Simulation summary

PET-MAD-S 1.6 (machine-learned potential) run on IrPtSi₂ [P2₁/m] finished: lowest Γ-point phonon frequency excluding acoustic modes (imaginary reported as negative) = 62.73 cm^-1
DFT (PBEsol) run on ordered Sn₀.₂₅Ge₀.₅Si₀.₂₅O₂ [P2] finished: atomic volume = 9.5 Å³ per atom